First-principles data

Cl6Cs4Hg (P4/mnc)
functional: r²SCAN+rVV10
average volume per atom: 35 Å^3/atom

Ca2Ge3Pt4Sn (P-4m2)
functional: DFT (r2SCAN)
average volume per atom: 20 Å^3/atom

Mg2SrZn4 (I4/mmm)
functional: DFT (r2SCAN)
average volume per atom: 20 Å^3/atom

LaZnFeSnO6 (Pc)
functional: r²SCAN+U
average volume per atom: 12 Å^3/atom